DFT results

1. Y2AsBr3 (P4/mmm), selenium-for-arsenic substitution, site fraction 1/4: PBEsol substitutional energy -1.80 eV